Task: estimate the DFT-r2SCAN result for Sc2Ti2Ni8Al3Ga [Cm].
Answer: average nearest-neighbor distance around Al (CN = 6) 2.411 Å and average nearest-neighbor distance around Ga (CN = 6) 2.414 Å

Q: What does DFT-HSE06 give for monoclinic aluminium niobate?
A: The average nearest-neighbor distance around Al (CN = 6) is 1.910 Å.

Q: What does DFT-r2SCAN give for orthorhombic InAl3SbTe3 [Immm, no. 71]?
A: The average nearest-neighbor distance around Al (CN = 6) is 2.943 Å.

Task: estimate the DFT-r2SCAN result for monoclinic AlOsO4 [P21/c, no. 14].
Answer: average nearest-neighbor distance around Al (CN = 6) 1.907 Å

Task: estimate the DFT-HSE06 result for monoclinic InAl2YN4 [P2/m, no. 10].
Answer: average nearest-neighbor distance around Al (CN = 6) 2.112 Å

Q: What does DFT-r2SCAN give for monoclinic Nb2VAlO8 [Cm, no. 8]?
A: The average nearest-neighbor distance around Al (CN = 6) is 1.926 Å and the average nearest-neighbor distance around V (CN = 6) is 1.996 Å.

Task: estimate the DFT-r2SCAN result for monoclinic Sn2Al4La3 [C2/m, no. 12].
Answer: average nearest-neighbor distance around Al (CN = 6) 2.981 Å

Q: What does DFT-HSE06 give for monoclinic Al3In2Sc2N7 [Cm, no. 8]?
A: The average nearest-neighbor distance around Al (CN = 6) is 2.136 Å.

Task: estimate the DFT-HSE06 result for monoclinic AlWO4 [C2/m, no. 12].
Answer: average nearest-neighbor distance around Al (CN = 6) 1.902 Å